Calculated properties

Task: estimate the r2SCAN+rVV10 result for Zr₂OSe₃ [No. 12].
Answer: calculated VBM–CBM gap 0.90 eV

Task: estimate the r2SCAN+U result for Ti₃SrO₄ [No. 11].
Answer: V/N 12.9 Å³ per atom